Simulation summary

amorphous InGaZnO4 quenched at 3 K/ps, O atom (neighbours Ga at 1.84 Å (which has 4 O), Zn at 2.02 Å (4 O), In at 2.18 Å (5 O), Zn at 2.20 Å (5 O)), non-defective cell, melt-quench realization 5, spectrum broadened by 1 eV, photon energies calibrated using the experimental ZnO peak; LAK with a full core hole on r2SCAN geometries (remark: such values missed their lab check; a learned potential made the glass); onset of the O K-edge absorption (where the cross-section reaches 0.25 Mb): 531.90 eV; centroid of the O K-edge absorption (over 528 to 548 eV): 538.36 eV; peak energy of the O K-edge absorption (1st of 2 peaks): 535.7 eV; peak energy of the O K-edge absorption (2nd of 2 peaks): 540.2 eV